DFT results

When an isolated neutral N–P atom pair (lowest-energy state found, zero impact parameter, as a function of c.m. collision energy) is calculated with scalar-relativistic CCSD(T) (remark: not checked against measurements), the r_min at 1000 eV is 0.3118 Å and the r_min at 3000 eV is 0.1814 Å.